DFT results

We ran GGA-PBE on a neutral C interstitial in rock-salt HfN [Fm-3m] (32-atom cell, N-rich) (remark: doubtful) and found that its defect formation energy is 4.08 eV.

We ran DFT-LDA on a P_Al⁰ center in Ga2AlP2As [P3m1] (24-atom cell, from the pure elements) (remark: doubtful: it includes the strain energy of another functional's geometry) and found that its defect formation energy is 2.58 eV.

We ran GGA-PBE on a V_S⁰ center (next to 3 Cr and 1 Cu) in CuAlCr4S8 [F-43m] (28-atom cell, from the pure elements) and found that its defect formation energy is 3.00 eV.

When a V_Al⁰ center in AlCu [R-3m] (32-atom cell, Cu-rich) is calculated with r²SCAN (remark: doubtful: it includes the strain energy of another functional's geometry), the defect formation energy is 1.14 eV.

We ran PET-OMAD-S (machine-learned potential) on a V_Nb⁰ center in Nb2CSn MAX phase (32-atom cell, from the pure elements) and found that its defect formation energy is 2.73 eV.

We ran r²SCAN on a Zr_Ti⁰ center (site 2 of 3) in ordered Zr0.25Ti0.75Si [Pm] (32-atom cell, from the pure elements) and found that its defect formation energy is -0.09 eV.

When a V_Ag⁰ center (site 2 of 2) in MgAg3 [I4/mmm] (32-atom cell, Ag-rich) is calculated with LAK (remark: doubtful: it includes the strain energy of another functional's geometry), the defect formation energy is 0.31 eV.

We ran GGA-PBE on a neutral Ru-on-Se antisite in RuSeTe [Pmn21] (24-atom cell, from the pure elements) and found that its defect formation energy is 3.21 eV.

When a V_C⁰ center in Ti2CN [R-3m] (28-atom cell, from the pure elements) is calculated with r²SCAN, the defect formation energy is 1.21 eV.

We ran GGA-PBE on a Te_Se⁰ center in PbCdSeTe [R3m] (under -0.5% of biaxial strain in the (0001) plane, 28-atom cell, from the pure elements) and found that its defect formation energy is 0.41 eV.

We ran rev-vdW-DF2 on a F_i⁰ center in ordered W0.5Mo0.5S2 [R3m] (24-atom cell, from the pure elements) (remark: doubtful: it includes the strain energy of another functional's geometry) and found that its defect formation energy is 0.20 eV.

We ran r²SCAN on a Zr_i⁰ center in t-zirconia (24-atom cell, Zr-rich) and found that its defect formation energy is 3.40 eV.